First-principles data

[RPBE on rescaled r2SCAN geometries] ruthenium aluminide (Pm-3m), freestanding [111]-oriented nanowire, 1.33 nm in diameter,, 54-atom Al27Ru27 repeat unit (remark: functionals differ widely on its moments): largest local magnetic moment on any atom = 0.06 μB, minimum local magnetic moment (negative if antiparallel to the largest) = 0.00 μB, sum of local magnetic moments per 54-atom cell = 0.86 μB
[DFT-r2SCAN] aluminum (Fm-3m), decohesion at a (111) layer of titanium atoms substituting for aluminum, 3.63 Ti atoms/nm² (1 per 4 primitive surface cells), charge-neutral supercell, cleaved between atomic layers 2.30 Å apart: largest site magnetic moment with the two halves pulled rigidly apart by 2.2 Å = 0.61 μB, maximum local magnetic moment at large rigid separation = 0.65 μB
[DFT-PBEsol] cobalt (P63/mmc), cleavage fracture on (0001) planes, interlayer spacing 1.98 Å at the cleavage plane: largest site magnetic moment with the two halves pulled rigidly apart by 1.05 Å = 1.76 μB, largest site magnetic moment with the two halves pulled rigidly apart by 1.4 Å = 1.77 μB, largest site magnetic moment with the two halves pulled rigidly apart by 1.9 Å = 1.76 μB, largest site magnetic moment with the two halves pulled rigidly apart by 2.6 Å = 1.75 μB, largest site magnetic moment with the two halves pulled rigidly apart by 3.6 Å = 1.75 μB, maximum local magnetic moment at large rigid separation = 1.75 μB
[DFT-r2SCAN] tantalum (Im-3m), freestanding 1.15-nm-thick (111)-oriented thin film, 12-atomic-layer-thick film (remark: magnetic here, unlike the bulk, perhaps spuriously; functionals differ widely on its moments): largest local magnetic moment on any atom = 0.57 μB, minimum local magnetic moment (negative if antiparallel to the largest) = -0.57 μB, sum of local magnetic moments per 12-atom cell = 0.00 μB
[DFT-PBEsol] cobalt aluminide (Pm-3m), freestanding [100]-oriented nanowire, 1.74 nm in diameter,, 60-atom Al30Co30 repeat unit: largest local magnetic moment on any atom = 1.32 μB, minimum local magnetic moment (negative if antiparallel to the largest) = -1.32 μB, sum of local magnetic moments per 60-atom cell = 0.00 μB
[PBEsol on rescaled r2SCAN geometries] CoSi (P213), free-standing 0.22 nm thick (100) film, 4 atomic layers, both faces Co/Si-terminated and cut 0.87 Å above the next Co/Si layer (remark: the relaxation wasn't fully converged; functionals differ widely on its moments): largest local magnetic moment on any atom = 0.56 μB, minimum local magnetic moment (negative if antiparallel to the largest) = -0.02 μB, sum of local magnetic moments per 4-atom cell = 1.08 μB
[DFT-r2SCAN] rhodium aluminide (Pm-3m), freestanding 0.21-nm-thick (110)-oriented thin film, 1 monolayer (remark: magnetic here, unlike the bulk, perhaps spuriously): largest local magnetic moment on any atom = 0.58 μB, minimum local magnetic moment (negative if antiparallel to the largest) = -0.01 μB, sum of local magnetic moments per 2-atom cell = 0.57 μB
[DFT-r2SCAN] iridium monosilicide (Pnma), freestanding [010]-oriented nanowire, 0.58 nm in diameter,, 6-atom Ir3Si3 repeat unit (remark: magnetic here, unlike the bulk, perhaps spuriously; its moments gain little, and may vanish with more k-points): largest local magnetic moment on any atom = 0.15 μB, minimum local magnetic moment (negative if antiparallel to the largest) = 0.00 μB, sum of local magnetic moments per 6-atom cell = 0.29 μB
[PBEsol on rescaled r2SCAN geometries] IrAl (Pm-3m), freestanding [111]-oriented nanowire, 0.44 nm in diameter,, 6-atom Al3Ir3 repeat unit: largest local magnetic moment on any atom = 0.32 μB, minimum local magnetic moment (negative if antiparallel to the largest) = 0.00 μB, sum of local magnetic moments per 6-atom cell = 0.96 μB
[DFT-r2SCAN] silicon (Fd-3m), decohesion at a (100) layer of germanium atoms substituting for silicon, 1.69 Ge atoms/nm² (1 per 4 primitive surface cells), charge-neutral supercell, cleaved between atomic layers 1.36 Å apart: maximum local magnetic moment at large rigid separation = 0.10 μB
[DFT-r2SCAN] rhodium (Fm-3m), freestanding 1.21-nm-thick (110)-oriented thin film, 9 layers of atoms, upper face decorated with ordered oxygen adatoms at an areal density of 9.8 nm⁻² (remark: magnetic here, unlike the bulk, perhaps spuriously; functionals differ widely on its moments; another spin state competes): largest local magnetic moment on any atom = 0.77 μB, minimum local magnetic moment (negative if antiparallel to the largest) = -0.08 μB, sum of local magnetic moments per 10-atom cell = 1.32 μB
[PBEsol on rescaled r2SCAN geometries] ruthenium (P63/mmc), freestanding 0.7-nm-thick (10-10)-oriented thin film, 6-layer slab, Ru-terminated on both sides with an as-cut outer interlayer spacing of 0.78 Å, ordered Cl adlayer on the top surface at 8.7 atoms/nm² (remark: functionals differ widely on its moments): largest local magnetic moment on any atom = 0.00 μB
[RPBE on rescaled r2SCAN geometries] niobium phosphide (I41md), freestanding [100]-oriented nanowire, 0.99 nm in diameter,, 16-atom Nb8P8 repeat unit (remark: another spin state competes): largest local magnetic moment on any atom = 0.50 μB, minimum local magnetic moment (negative if antiparallel to the largest) = -0.11 μB, sum of local magnetic moments per 16-atom cell = 0.66 μB
[PBEsol on rescaled r2SCAN geometries] RuSi (Pm-3m), free-standing 0.56 nm diameter [111] nanowire, 10 atoms per repeat, as Ru5Si5: largest local magnetic moment on any atom = 0.28 μB, minimum local magnetic moment (negative if antiparallel to the largest) = -0.01 μB, sum of local magnetic moments per 10-atom cell = 0.92 μB
[DFT-r2SCAN] zirconium carbide (Fm-3m), cleavage fracture on (211) planes, a cut that shares one atomic plane's atoms between the two sides, with C outermost on one side and Zr on the other (remark: r2SCAN probably overstates the clean faces' magnetism; this cut was chosen for its relaxed work, and a flat one may break fewer bonds): largest site magnetic moment with the two halves pulled rigidly apart by 1.4 Å = 0.49 μB, largest site magnetic moment with the two halves pulled rigidly apart by 1.9 Å = 0.20 μB, largest site magnetic moment with the two halves pulled rigidly apart by 2.6 Å = 0.77 μB, largest site magnetic moment with the two halves pulled rigidly apart by 3.6 Å = 0.90 μB, maximum local magnetic moment at large rigid separation = 0.98 μB
[PBEsol on rescaled r2SCAN geometries] tantalum arsenide (I41md), freestanding 0.59-nm-thick (001)-oriented thin film, 4 atomic planes, top and bottom surfaces differ, upper one terminated by Ta: largest local magnetic moment on any atom = 0.22 μB, minimum local magnetic moment (negative if antiparallel to the largest) = -0.01 μB, sum of local magnetic moments per 4-atom cell = 0.21 μB